DFT results

Within DFT (LDA), a neutral Mg vacancy (V_Mg) in cubic MgY₃C [Pm3̄m] (supercell size: 40 atoms) is found to have a mean density of states in a window of roughly ±0.4 eV centred on E_F of 0.976 states/eV per atom.
Ag substituting for Ti in TiNb2C2 [C2/c] (1 in 6) was studied in DFT-PBEsol, where its mean density of states in a window of roughly ±0.4 eV centred on E_F equals 0.467 states/eV per atom.
rhombohedral Zr₂PdAl₃ [R3̄m] was studied in r2SCAN+SOC, where its mean density of states in a window of roughly ±0.4 eV centred on E_F equals 0.799 states/eV per atom.
Within r2SCAN+D4, a Na-on-Cd substitution (Na_Cd) (site 3 of 3) in tetragonal CuCd₆InO₈ [P4̄2m] (1 in every 12 substituted) is found to have a mean density of states in a window of roughly ±0.4 eV centred on E_F of 0.123 states/eV per atom, a spin polarization P close to the Fermi level of -66.54 %, a total spin moment m_s of the cell of 1.752 μB and a maximum spin magnetic moment on a single atom of 0.598 μB.
A neutral N interstitial defect (Nᵢ) in monoclinic ordered Zr₀.₅Ti₁.₅VSi₃ [Pm] (supercell size: 24 atoms) was studied in DFT-r2SCAN, where its mean density of states in a window of roughly ±0.4 eV centred on E_F equals 0.584 states/eV per atom.
D022 TiAl₃ [I4/mmm] was studied in vdW-DF3-opt1, where its mean density of states in a window of roughly ±0.4 eV centred on E_F equals 0.473 states/eV per atom.
Within revTPSS, antiperovskite Ca₃TlN is found to have a mean density of states in a window of roughly ±0.4 eV centred on E_F of 0.670 states/eV per atom.
Within GFN1-xTB (tight binding), the neutral C self-interstitial (Cᵢ) in monoclinic Si₆CGe₅ [Pm] (supercell size: 24 atoms) (remark: doubtful: the average over energy may be far from the value at the Fermi level itself, and can even change the other way) is found to have a mean density of states in a window of roughly ±0.4 eV centred on E_F of 0.173 states/eV per atom.